At the optB86b-vdW on r2SCAN geometries level, Ti migration by the vacancy mechanism in Ru2Al3 (I4/mmm) (on Ru's site, paired with a vacancy of Ru, rich limits set by the pure elements or spontaneous vacancies, ignoring other compounds) (remark: the same calculation in r2SCAN missed its lab check; a structure wasn't relaxed in its final electronic state; an upper bound; diffusion in real samples may be far faster) shows an Ea for diffusion, equilibrium cv, Ru-rich of 5.35 eV and an Ea for diffusion, equilibrium cv, Al-rich of 3.67 eV.
At the ωB97X-D3(BJ) level, the gas-phase protolysis Ru(Me-amd)2(CO)2 + HN(CH3)2 → Ru(N(CH3)2)(Me-amd)(CO)2 + HMe-amd (HMe-amd: N,N'-dimethylacetamidine, Me-amd: N,N'-dimethylacetamidinate) shows a H–N internuclear separation for the new bond in the second-listed product of 1.00 angstrom and a BO_Mayer(H–N) of the new bond in product 2 of 0.97.
According to optB88-vdW//rev-vdW-DF2, Al(CH3CH(CH2)CH3)3 adsorbed on Al-terminated RuAl(100) precovered with 1.9 tmm per nm² (1.61 nm² cell, tmm: trimethylenemethane) (remark: the same calculation in rev-vdW-DF2 missed its lab check on clean surfaces; it binds differently on the clean surface) has a coverage-induced change in adsorption energy from the clean surface (positive if weaker) of 0.56 eV.
At the B2GP-PLYP-D3(BJ)//ωB97X-D3(BJ) level, the gas-phase dissociation CoF(iPr-amd) → Co(iPr-amd) + F (iPr-amd: N,N'-diisopropylacetamidinato) (remark: not checked against measurements; spin-contaminated; an electronic state is unsure) shows a BDE at 0 K of 6.02 eV.
At the transition-state theory on RPBE//r2SCAN+rVV10 level, the etch step (*Si)(*SiH)2Si• + NF3(g) → (*Si)(*SiH)2SiF + NF2(g) (the dangling bond taking F from NF3) on hydrogen-terminated silicon (110) with one Si-H bond per top-layer atom (lateral cell size: 1.25 nm²) (remark: r2SCAN+rVV10 missed its lab check on barriers; semilocal DFT tends to lower or remove radicals' barriers) shows a log10 of the forward rate per vacant site (s⁻¹) from the gas at a reactant partial pressure of 1 Torr and 25 °C of -0.5, a log10 of the forward rate per vacant site (s⁻¹) from the gas at a reactant partial pressure of 1 Torr and 250 °C of 1.1 and a log10 of the forward rate per vacant site (s⁻¹) from the gas at a reactant partial pressure of 1 Torr and 600 °C of 2.2.
According to hybrid DFT (HSE06), the Cl_O–Mg_Zr complex in monoclinic zirconia (charge 0, spin 1/2, on the O site with 3 Zr at a mean 2.09 Å, about C1 symmetry, nucleus: Cl with 1 Mg at 2.34 Å, 3 Zr at 2.49 to 3.26 Å and 1 O at 2.50 Å, part of the defect, 2.5 Å from the atom with the most spin) (remark: this charge is never the stable one; the isotropic part lacks core polarization; in a test radical the isotropic part was over 25% off the all-electron value) has a ³⁵Cl principal hyperfine coupling constant of smallest magnitude of 28.7 MHz, an intermediate-magnitude principal value of the ³⁵Cl hyperfine tensor of 28.7 MHz and a chlorine-35 hyperfine interaction principal value of greatest magnitude of 90.0 MHz.
At the RPBE//rev-vdW-DF2 level, the formation of CH2CHC* and H* from adsorbed CH3CHC on (010)-oriented ScSi with Sc/Si surface termination (Miller indices for c < a < b) (remark: not checked against measurements) shows a reaction energy relative to isolated adsorbed species, without coadsorbate interactions of 0.02 eV.
According to transition-state theory with Eckart tunneling on r2SCAN-D4//ωB97X-D3(BJ), the gas-phase formation of BH3 and SiH3Br from BH2Br and SiH4 via ligand exchange (remark: not checked against measurements) has a log10(k∞/cm³ molecule⁻¹ s⁻¹) at 100 °C of -18.6, a log10(k∞/cm³ molecule⁻¹ s⁻¹) at 200 °C of -17.4, a log10(k∞/cm³ molecule⁻¹ s⁻¹) at 300 °C of -16.5 and a log10(k∞/cm³ molecule⁻¹ s⁻¹) at 400 °C of -15.9.
At the r2SCAN with semicore states level, an O atom (bonded to 2 Ga and 2 Zn at 1.96 to 2.09 Å) in amorphous Ga-Zn oxide (Ga:Zn = 2:1) (defect-free, quenched sample 4) (remark: such values missed their lab check; a learned potential made the glass) shows a ¹⁷O QCC (C_Q) of 1.95 MHz.
At the r2SCAN+rVV10 level, GaN(10-10), with one OH on each top Ga and one H on each top N, after adsorbing 6.1 HCl per nm² (0.99 nm² cell) (remark: a rebuilt layer, which a real surface needn't reach; from a provisional projection) shows an initial-state average ICOHP of the back bonds to Ga left unbroken, for surface N that gains 1 added H neighbors of -5.71 eV and an avg. ICOHP (N–Ga back bonds, intact), after modification, surface N bound to 1 added H of -5.58 eV.
At the PBEsol + Landauer transport level, the F impurity in the Σ = 7 (0001) twist grain boundary of hcp ruthenium (substitutional at Ru site, 0.75 solute atoms/nm²) (remark: the same calculation in r2SCAN missed its lab check on pure metals' clean boundaries; may not be converged) shows an excess specific resistance relative to the clean boundary of -0.003 fΩ m², an areal resistance of 0.622 fΩ m², a ⟨R⟩, average electron reflection probability of 51.0 % and a Landauer conductance per unit area of 0.8208 ×10¹⁵ S/m².
According to hybrid DFT (HSE06), the Fe_Y defect in C-type yttrium oxide (charge -1, spin 2, on the Y site with 6 O at a mean 2.28 Å, about Ci symmetry, nucleus: O with 1 Fe at 2.23 Å and 3 Y at 2.24 to 2.30 Å, 2.23 Å from the atom with the most spin, mean of 2 alike) has a ¹⁷O Fermi contact term of -6.97 MHz, a ¹⁷O anisotropic HFCC A_aniso (A∥ = A_iso + 2A_aniso) of -1.26 MHz, a ¹⁷O quadrupole coupling constant of -1.82 MHz, a ηQ of 0.11, a net unpaired spin inside the atomic Voronoi polyhedron of 0.042 electrons and a local s-channel spin population (PAW-sphere projection) of 0.003 electrons.
According to PBEsol ΔSCF on r2SCAN+rVV10 geometries, a C atom (bonded to 3 H and N; one of 2 alike) of intact adsorbed SiH3(NMe2) on MgO(100) (clean surface) (coverage 0.71 × 10¹⁴ cm⁻²) (remark: its lab check passed, but had no case like this) has a binding energy Eb of the carbon 1s level with respect to the vacuum level of the surface without adsorbates (calibrated to one measured line) of 289.99 eV.
According to harmonic transition-state theory on rev-vdW-DF2, the reaction Sc(Me-amd)3* → Sc(Me-amd)2* + Me-amd* on Al/Sc-terminated Al3Sc(111) precovered with 6.9 H per nm² (2.03 nm² cell, Me-amd: N,N'-dimethylacetamidinate) (remark: this method missed its lab check on clean surfaces' barriers; the layer rearranges into a higher form than its reference, and a lower one may exist; the search may have missed a lower arrangement of the layer; may be too fast, as any rise to the separated fragments isn't counted) has a log₁₀ of the forward rate constant kf (s⁻¹) at 200 °C of 9.5, a log₁₀ of the forward rate constant kf (s⁻¹) at 300 °C of 10.1, a log₁₀ of the forward rate constant kf (s⁻¹) at 400 °C of 10.5 and a log10(reaction probability per collision from the gas) at 300 °C, site blocking by the layer ignored of 0.0.
According to DFT (r2SCAN), B-for-Ta substitution in amorphous Ta50C25N25 (site-averaged) (remark: not checked against measurements; a learned potential made the glass; some hops differ from the host atom's; only 1 site gave a value; sites were chosen for an easy hop of the host's atom) has a vacancy binding energy, Eb, with a neighbouring Ta vacancy (positive if attractive) of -0.59 eV and a relative activation energy for vacancy hopping vs Ta (barrier difference less binding) of 0.55 eV.
According to r2SCAN molecular dynamics, the recoil ejection of F from the surface of Si0.5Ge0.5(100)-(2×1), with one H on each dimer atom, then modified (added HF: 3.3 per nm²) (kick along the outward normal to the F atom, which has 1 F-Si bond to the surface and is outermost, 1.22 nm² cell at 0 K, one trajectory after a recoil of 8.195 eV) has a change in potential energy ΔU at t = 6.14 fs of 1.71 eV, a change in potential energy ΔU at t = 13.36 fs of 3.54 eV, a change in potential energy ΔU at t = 22.06 fs of 4.78 eV, a change in potential energy ΔU at t = 31.06 fs of 5.53 eV, a change in potential energy ΔU at t = 44.56 fs of 6.22 eV and a change in potential energy ΔU at t = 59.56 fs of 6.59 eV.